Computed values

rhombohedral Sc6TeO12 (#148), neutral V_Sc, Sc-rich limit
functional: r²SCAN
formation energy without structural relaxation: 15.62 eV
net magnetic moment change Δμ: 1 μB

trigonal YOF, neutral V_F, F-rich limit
functional: r²SCAN
formation energy without structural relaxation: 6.80 eV
net magnetic moment change Δμ: 1 μB